DFT results

When triclinic C<sub>12</sub>H<sub>9</sub>NO<sub>4</sub>S<sub>2</sub> (space group P-1) is calculated with r2SCAN+rVV10 shifted to the HSE06 gap, the n (λ = 589 nm, E at 46° to c) is 1.71, the refractive index at 589 nm for light polarized at 45° to a is 1.90 and the RI at 589 nm (vibration direction 7° from b) is 1.94.
We ran r2SCAN+U+rVV10 on monoclinic Ca<sub>2</sub>MnBr<sub>6</sub> (space group C2/m) and found that its volume per atom is 30.4 Å^3/atom.
We ran r2SCAN meta-GGA on orthorhombic Ti<sub>5</sub>CN<sub>4</sub> (space group Immm) and found that its λ at the reflectance dip is 520 nm and its reflectivity at the dip is 21 %.
We ran r2SCAN meta-GGA on BaLa5In4 (space group P4/mmm) and found that its interband imaginary permittivity ε″ at 0.5 eV is 47, its interband imaginary permittivity ε″ at 0.75 eV is 51, its interband imaginary permittivity ε″ at 1 eV is 55, its interband imaginary permittivity ε″ at 1.25 eV is 43, its interband imaginary permittivity ε″ at 1.5 eV is 27 and its interband imaginary permittivity ε″ at 2 eV is 16.
When monoclinic Mg<sub>2</sub>CdSnCl<sub>8</sub> (space group P2/m) is calculated with r2SCAN+rVV10, the electron effective mass for density of states calculations is 1.0 m0, the effective density of states for electrons at T = 300 K is 2.5e+19 cm⁻³, the ΔE to next CB is 0.71 eV, the effective mass of holes is 1.1 m0, the valence-band density-of-states effective mass is 2.4 m0 and the hole effective density of states (Nv) at 300 K is 9.3e+19 cm⁻³.
We ran HSE06 hybrid DFT on C14H16MgN2O12 (space group P-1) and found that its calculated electronic band gap is 3.77 eV.
We ran r2SCAN meta-GGA on orthorhombic CaRuGa<sub>2</sub> (space group Cmcm) and found that its volumetric mass density is 6.10 g/cm3.
When monoclinic NpTe<sub>2</sub>Br<sub>2</sub> (space group C2/m) is calculated with r2SCAN+rVV10, the V<sub>zz</sub>(Br) is -8.82 ×10²¹ V/m², the asymmetry parameter of the electric field gradient at Br is 0.93, the magnitude of the Br quadrupole coupling constant is 65.8 MHz and the position of the highest-frequency peak in the bromine NQR spectrum is 37.4 MHz.
When monoclinic C<sub>14</sub>H<sub>20</sub>N<sub>2</sub>O<sub>4</sub> (space group C2/c) is calculated with HSE06 hybrid DFT, the calculated minimum direct band gap is 4.36 eV and the calculated E<sub>gap</sub> with SO coupling is 4.33 eV.
We ran HSE06 hybrid DFT on rhombohedral MnSiF<sub>6</sub> (space group R-3) and found that its magnitude of the largest Mn magnetic moment within atomic spheres is 4.31 μB.
When Cu2MnO4 (space group Fdd2) is calculated with r2SCAN+U, the V<sub>zz</sub>(Mn) is 8.35 ×10²¹ V/m², the asymmetry parameter of the electric field gradient at Mn is 0.02, the magnitude of the Mn quadrupole coupling constant is 66.7 MHz and the position of the highest-frequency peak in the manganese NQR spectrum is 20.0 MHz.
We ran r2SCAN meta-GGA on Th2OsAg (space group P21/m) and found that its average imaginary part of the interband relative permittivity (800–2500 nm) is 39.